Simulation summary

Crystal, System, Method, Remark, Result
elementary step NH3* → NH2* + H* on CH2CHCH2-covered Mo(321) with 2.7 preadsorbed CH2CHCH2 per nm², 1.11 nm² cell, optB88-vdW//rev-vdW-DF2, the same calculation in rev-vdW-DF2 missed its lab check on clean surfaces' barriers; any barrier to entering the layer is left out, energy of the transition state relative to the gas-phase reactant -0.18 eV
reaction Ir(acac)3* → Ir(CH3C(O)CC(CH3)O)(acac)2* + H* on Ir(211) precovered with 5.5 O per nm², "1.82 nm² cell, acac: acetylacetonate", rev-vdW-DF2, "this method missed its lab check on clean surfaces' barriers; the layer rearranges into a higher form than its reference, and a lower one may exist; the search may have missed a lower arrangement of the layer; any barrier to entering the layer is left out", energy of the transition state relative to the gas-phase reactant -0.89 eV
the reaction Ru(C6H6)(chd)* → Ru(chd)* + C6H6* on Al-terminated RuAl(100) precovered with 16.1 H per nm², "1.61 nm² cell, chd: 1,3-cyclohexadiene", optB88-vdW//rev-vdW-DF2, the same calculation in rev-vdW-DF2 missed its lab check on clean surfaces' barriers; any barrier to entering the layer is left out; DFT didn't follow the whole path, energy of the transition state relative to the gas-phase reactant -0.49 eV
AlH3(N(CH3)3)* → AlH2(N(CH3)3)* + H* on Rh(111) precovered with 6.0 Cl per nm², 1.01 nm² cell, rev-vdW-DF2, this method missed its lab check on clean surfaces' barriers; the saddle has no imaginary mode on a rigid slab; the saddle is mainly another motion than the bond's breaking, "energy of the transition state relative to the gas-phase reactant -3.46 eV; energy of the transition state less that on the clean surface, both relative to the gas 0.52 eV"
the reaction Si3H8* → SiH3SiH2SiH2* + H* on Si-terminated CoSi2(111) precovered with 6.3 CH2CHCH2 per nm², 1.12 nm² cell, rev-vdW-DF2, "this method missed its lab check on clean surfaces' barriers; the barrier may be too high, as the path starts above the reactants' lowest state; the surface itself rearranges; the layer rearranges into a higher form than its reference, and a lower one may exist; the search may have missed a lower arrangement of the layer; a lower path may have been missed; only an estimate, as no saddle converged", energy of the transition state relative to the gas-phase reactant 1.04 eV
the reaction Ni(Me-amd)2* → Ni(CH3NC(CH3)NCH2)(Me-amd)* + H* on Al/Ni-terminated NiAl(110) precovered with 5.5 C2H5 per nm², "1.64 nm² cell, Me-amd: N,N'-dimethylacetamidinate", r2SCAN+rVV10//rev-vdW-DF2, "the same calculation in rev-vdW-DF2 missed its lab check on clean surfaces' barriers; the barrier may be far too high, as the path may not begin at the reactant's lowest pose; counts from the reactant's rearranged layer; the top may be too high, as its layer is in a higher form than the reactant's; the search may have missed a lower arrangement of the layer; getting through the layer probably has a higher barrier", energy of the transition state relative to the gas-phase reactant 0.71 eV
the reaction N2H4* → NH2NH* + H* on Ru(0001) precovered with 1.3 dmbd per nm², "1.59 nm² cell, dmbd: 2,3-dimethylbutadiene", rev-vdW-DF2, this method missed its lab check on clean surfaces' barriers; any barrier to entering the layer is left out, energy of the transition state relative to the gas-phase reactant -0.62 eV
WCl5* → WCl4* + Cl* over Si-terminated tetragonal WSi2(112) in the presence of 4.8 CH3 per nm², 1.24 nm² cell, r2SCAN+rVV10//rev-vdW-DF2, "the same calculation in rev-vdW-DF2 missed its lab check on clean surfaces' barriers; the surface itself rearranges; the layer rearranges into a higher form than its reference, and a lower one may exist; getting through the layer probably has a higher barrier", energy of the transition state relative to the gas-phase reactant 0.26 eV
reaction NiCp(NO)* → Ni(cyclo[CCHCHCHCH])(NO)* + H* on Ni/Si-terminated NiSi(111) precovered with 2.6 N(CH3)2 per nm², 1.16 nm² cell, optB88-vdW//rev-vdW-DF2, "the same calculation in rev-vdW-DF2 missed its lab check on clean surfaces' barriers; the layer rearranges into a higher form than its reference, and a lower one may exist; a lower path may have been missed", energy of the transition state relative to the gas-phase reactant -0.51 eV
the reaction Al(CH3)2Cl* → Al(CH3)2* + Cl* on Al-terminated Al3Ti(110) precovered with 3.6 N(CH3)2 per nm², 1.4 nm² cell, r2SCAN+rVV10//rev-vdW-DF2, "the same calculation in rev-vdW-DF2 missed its lab check on clean surfaces' barriers; the layer rearranges into a higher form than its reference, and a lower one may exist; any barrier to entering the layer is left out", energy of the transition state relative to the gas-phase reactant -0.20 eV
reaction Al(CH3CH(CH2)CH3)3* → Al(CH3CH(CH2)CH3)2* + CH3CH(CH2)CH3* on Al-terminated θ-CuAl2(001) precovered with 5.5 I per nm², 1.83 nm² cell, RPBE//rev-vdW-DF2, "the surface itself rearranges; the layer rearranges into a higher form than its reference, and a lower one may exist; the search may have missed a lower arrangement of the layer; only an estimate, as no saddle converged", energy of the transition state relative to the gas-phase reactant 2.10 eV
"SiH2I2(ads) → SiH2I(ads) + I(ads) on Mo3Si(110) (Si termination, Br precoverage 7.4 nm⁻²)", 1.35 nm² cell, optB88-vdW//rev-vdW-DF2, "the same calculation in rev-vdW-DF2 missed its lab check on clean surfaces' barriers; the layer rearranges into a higher form than its reference, and a lower one may exist; any barrier to entering the layer is left out", energy of the transition state relative to the gas-phase reactant 1.24 eV
dissociation of Co(CO)3(NO)* into Co(CO)2(NO)* and CO* on the Co/Si-terminated CoSi(100) surface precovered with 13.7 Si atoms per nm², 1.17 nm² cell, RPBE//rev-vdW-DF2, -, energy of the transition state relative to the gas-phase reactant 0.22 eV
the reaction TaCl5* → TaCl4* + Cl* on Al-terminated Al3Ta(110) precovered with 17.2 H per nm², 1.4 nm² cell, rev-vdW-DF2, this method missed its lab check on clean surfaces' barriers; the surface itself rearranges; the search may have missed a lower arrangement of the layer; may include a further rebuilding of the surface; any barrier to entering the layer is left out, energy of the transition state relative to the gas-phase reactant -1.49 eV
reaction N2* → 2 N* on Al/Cu-terminated η2-CuAl(001) (axes b < c < a), -, RPBE//rev-vdW-DF2, -, energy of the transition state relative to the gas-phase reactant 2.20 eV
the reaction SiH3N(CH3)2* → N(CH3)2* + SiH3* on Si-terminated MnP-type RhSi(011) (axes b < a < c) precovered with 3.8 PF3 per nm², 1.58 nm² cell, optB88-vdW//rev-vdW-DF2, "the same calculation in rev-vdW-DF2 missed its lab check on clean surfaces' barriers; the barrier may be far too high, as the path may not begin at the reactant's lowest pose; only an estimate, as no saddle converged", "energy of the transition state relative to the gas-phase reactant -0.49 eV; energy of the transition state less that on the clean surface, both relative to the gas 0.58 eV"